Q: What does DFT-r2SCAN give for BaVSe4 (P21/c)?
A: The volume is 30.8 Å³ per atom.

Q: What does DFT-r2SCAN give for Bi<sub>2</sub>O<sub>3</sub> (P3<sub>2</sub>, trigonal)?
A: The calculated least direct gap is 3.25 eV.
As measured, Bi2O3 (β, tetragonal, P-421c) has a band gap of 2.58 eV.

Task: estimate the DFT-r2SCAN result for GaNb<sub>3</sub>N<sub>6</sub> (P1, triclinic) (spin polarization neglected).
Answer: volume 12.5 Å³ per atom

Q: What does r²SCANh give for NaTlRhMo<sub>2</sub>O<sub>3</sub>(PO<sub>4</sub>)<sub>3</sub> (P2<sub>1</sub>/m, monoclinic) (remark: the magnetic order is undecided)?
A: The net moment is 0.09 μB per atom.